Crystal & Symmetry & System & Method & Remark & Result \\
\hline
1.4×10²¹ cm⁻³ C-doped InAlP$_{2}$ (P-4m2 host, Al-site dopant fraction 12.5%) & - & ordered alloy host, neutral dopants in a periodic supercell, lattice fixed at undoped r2SCAN values, C$_{s}$ site, without spin-orbit coupling & LAK on r²SCAN geometries & not checked against measurements; another form is close in energy, and other methods may prefer it; the valence band edge is ill-defined & computed mean energy of the majority-spin C p level in the gap (above the valence band edge) 0.57 eV; computed bottom of the majority-spin C p level in the gap (above the valence band edge) 0.45 eV; computed top of the majority-spin C p level in the gap (above the valence band edge) 0.68 eV; filling of the majority-spin C p level in the gap 100 %; share on C of the majority-spin C p level in the gap 30 % \\
one H atom on free-standing monolayer h-BN with a four-atom hole (one B and its three neighbours) & - & where it lands & RPBE-D3(0) on r²SCAN+rVV10 geometries & bonds of the sheet break open & net spin moment 1 μB \\
single Hf atom on unsupported 1H-phase WSe$_{2}$ monolayer with a pore left by removing one W and its full shell of six Se & - & - & rev-vdW-DF2 on r²SCAN+rVV10 geometries & the same calculation in r2SCAN+rVV10 missed its lab check; may not be converged; includes a lasting relaxation of the sheet; the empty opening is metastable & energy relative to the free atom (at the transition state for passing through) -8.67 eV; energy relative to an adatom on the pristine sheet (at the transition state for passing through) -7.03 eV \\
unsupported (10$\bar{1}$0) nanosheet of 6 cation layers taken from the wurtzite polymorph of ZnO (P6_3mc) & - & 2×1 cell, bare, 1 Ca_Zn per 34 Å² cell, dopants in the outermost cation layer & r²SCAN+rVV10 & not checked against measurements & mean change on doping in the bond vectors of cation layer 1 (counted from the face near the dopants) 0.23 Å; mean change on doping in the bond vectors of cation layer 2 (counted from the face near the dopants) 0.03 Å; mean change on doping in the bond vectors of cation layer 3 (counted from the face near the dopants) 0.01 Å; mean change on doping in the bond vectors of cation layer 4 (counted from the face near the dopants) 0.00 Å; mean change on doping in the bond vectors of cation layer 5 (counted from the face near the dopants) 0.00 Å; mean change on doping in the bond vectors of cation layer 6 (counted from the face near the dopants) 0.00 Å \\
clean AlN(10$\bar{1}$0) surface & - & Cl atom (bonded to N of the surface) of reacted Cl2 (split into Cl (on Al) and Cl (on N)), coverage 1.08 × 10¹⁴ cm⁻² & r²SCAN on r²SCAN+rVV10 geometries & other products may be lower; less sure, as electrons probably drifted into a level that the hole pulls down & Bader charge of Cl (with the core hole, counting its charge) 0.28 e; adsorbate's gain of Bader electrons with the core hole (which overstates the charge transfer) 0.54 \\
α-quartz SiO2 & P3221 & Tc on Si's site, charge +1, spin 1, about C2 symmetry, nucleus: O with 2 Si at 1.60 to 1.62 Å, 3.53 Å from the atom with the most spin, mean of 2 alike & PBEsol on HSE06 geometries & - & isotropic ¹⁷O hyperfine coupling a -0.92 MHz; axial ¹⁷O hyperfine coupling b (A∥ = a + 2b) -0.36 MHz; quadrupole coupling eQVzz/h of ¹⁷O -5.02 MHz; net spin on the atom (in its Voronoi cell) 0.003 electrons \\
a-InGaZnO (In:Ga:Zn = 5:1:6) & - & Ga atom (neighbours O at 1.84, 2.01, 2.04 and 2.07 Å; H at 1.68 Å; nearest metal Zn at 2.80 Å; 1.68 Å from the defect) at an O vacancy holding two H (charge +2; as one H on metal and a hydroxyl; the missing O was bonded to 2 In and 1 Ga; nearest metals Ga at 1.8 Å, In at 2.3 Å, In at 2.4 Å, Zn at 3.4 Å and Zn at 3.7 Å) & LAK ΔSCF on r²SCAN geometries & not checked against measurements; a learned potential made the glass; without the cell's charged background, about 0.2 eV higher per unit of positive charge & core-level Ga 2p binding-energy shift (relative to its element's mean in the defect-free film) 0.25 eV \\
the reaction AlCl3* → AlCl2* + Cl* on Al-terminated Al3Ta(110) precovered with 5.7 I per nm² & - & 1.4 nm² cell & harmonic transition-state theory on rev-vdW-DF2 & this method missed its lab check on clean surfaces' barriers; may be too fast, as any rise to the separated fragments isn't counted & log10 of the forward rate constant in s⁻¹ (200 °C) 6.1; log10 of the forward rate constant in s⁻¹ (300 °C) 7.2; log10 of the forward rate constant in s⁻¹ (400 °C) 7.9 \\